| crystal | symmetry | functional | remark | energy of mixing from CaPbHf2O6 and CaPbZr2O6 in the Imm2 structure [meV/atom] |
|---|---|---|---|---|
| CaPbHfZrO₆ | Cm, No. 8 | hybrid DFT (HSE06) | doubtful: the cell and its end members may not have kept one structure | 0.034 |